First-principles data

SnU (R-3m, no. 166), +0.8% strain applied along the [0001] axis / HSE06 hybrid DFT (remark: doubtful: it relaxed to a cell whose proportions differ from the given one's by over 8%) / density of states within about 0.2 eV of the Fermi level: 0.578 states/eV per atom / spin polarisation near the Fermi level: 2.04 % / largest spin moment on one atom: 2.049 μB / energy relative to the unstrained cell: 0.804 meV/atom / uniaxial stress, positive in tension: 1.197 GPa
zinc-blende MgSe (F-43m, no. 216), applied [001]–[110] shear of +3.38% / HISS+SOC / computed smallest direct gap: 3.848 eV / hole mass (harmonic mean over directions): 0.555 m_e; vs experiment: unstrained MgSe (zincblende, F-43m): band gap = 4.0 eV
Ti2Co2Al (Immm) / SevenNet-0 (machine-learned potential) / volume: 13.7 Å³ per atom
Co3Ta (Pmmn, no. 59) / DFT (PBEsol) / formation energy: -0.21 eV per atom
PtAu7 (I4/mmm, no. 139) / PET-OMat-S (machine-learned potential) / volume: 17.6 Å³ per atom
TaW4Nb5 (P4/mmm, no. 123) / SevenNet-l3i5 (machine-learned potential) / elastic constant C44: 30.00 GPa / Poisson's ratio (Hill average): 0.421 / longitudinal speed of sound in a polycrystal: 4.550 km/s / transverse speed of sound in a polycrystal: 1.684 km/s / elastic Debye temperature: 220.1 K
Sn2As2Te5 (P-3m1, no. 164), -1% (0001) biaxial strain / r2SCANh (remark: doubtful) / computed band gap: 0.45 eV
Hf5Zr3Pt2Cu2 (Cm) / r2SCAN meta-GGA / volume: 19.2 Å³ per atom
CdAuKTe2 (P2/c, no. 13) / r2SCAN meta-GGA / hole mass (harmonic mean over directions): 0.605 m_e / shear modulus (Hill average): 5.26 GPa / Young's modulus (Hill average): 14.29 GPa / Poisson's ratio (Hill average): 0.358 / longitudinal speed of sound in a polycrystal: 2.035 km/s
Sr2ZrSnO6 (P21/c) / rigid-ion Morse (force field) / lowest optical phonon at the zone centre (negative if imaginary): 83.01 cm⁻¹
Mo3Ir2NiSi3 (P3m1) / DFT (PBEsol) / density of states within about 0.2 eV of the Fermi level: 0.575 states/eV per atom / shear modulus (Hill average): 31.33 GPa / Young's modulus (Hill average): 89.40 GPa / elastic constant C11: 228.5 GPa / elastic constant C12: 194.3 GPa / elastic constant C13: 171.9 GPa
CdMgSeTe (R3m, no. 160), ε_biax = +2% in the (10-10) plane, all other strains zero / DFT (PBEsol) / energy relative to the unstrained cell: 6.513 meV/atom / mean in-plane stress, positive in tension: 1.772 GPa
Al6CoNi3Pt2 (Amm2, no. 38) / PBEsol+SOC / density of states within about 0.4 eV of the Fermi level: 0.478 states/eV per atom / largest spin moment on one atom: 0.414 μB / largest orbital moment on one atom, in size: 0.016 μB
HfSi6CGe6 (Cm, no. 8) / PET-OMAD-S (machine-learned potential) (remark: without LO-TO splitting) / highest zone-center phonon: 745 cm⁻¹
WPbBa2O6 (C2/m, no. 12) / WC (remark: doubtful) / hole mass (harmonic mean over directions): 0.432 m_e
ZnCu2SiS2Se2 (Fmm2, no. 42), at 4 GPa / DFT (PBEsol) / hole mass (harmonic mean over directions): 0.361 m_e